Calculated properties

According to r2SCAN meta-GGA, neutral aluminum on the tantalum site (site 4 of 4) in AlTa$_2$Zr$_2$C$_3$ in P3m1, #156 (48-atom cell, chemical potentials of the pure elements) has a ΔE$_f$ of 2.48 eV.
At the DFT-LDA level, AuY$_2$Mg in P4/mmm, #123 shows a density of states within about 0.2 eV of the Fermi energy of 0.916 states/eV per atom and a Fermi-surface average of v$_F$ of 3.104 10⁵ m/s.
At the r2SCAN meta-GGA level, the (010) surface of CaLa2ZrO6 in P21/c (12.0 Å film) shows an E$_{vac}$ − E$_{CBM}$ of 1.73 eV.
According to HSEsol, BiSc$_5$Se$_4$ in Immm, #71 has a computed bandgap energy of 0.00 eV.
According to HSE06 hybrid DFT, a (001) film of NaSbS2 (about 11 Å thick, with Li for the outermost Na) has a computed bandgap energy of 0.98 eV.
According to MACE-MPA-0 (machine-learned potential), a neutral calcium-site vacancy in Ca$_2$Sr$_5$ in C2/m, #12 (Ca-rich case, periodic cell with 28 atoms) has a ΔE$_f$ of 0.89 eV.
According to DFT (PBEsol), Ni$_2$YbGe$_2$ in I4/mmm, #139 has a formation energy from the elements of -0.65 eV atom⁻¹.
At the DFT (PBEsol) level, a substitutional palladium impurity at the cobalt site in CoMo$_3$ in Pm-3n, #223 (substitution level 1/8) shows a density of states within about 0.4 eV of the Fermi energy of 1.123 states/eV per atom, an electron spin polarization in an energy window around E$_F$ of -14.47 %, a total spin moment per cell of 8.532 μB and a largest single-site spin moment (m$_{max}$) of 0.930 μB.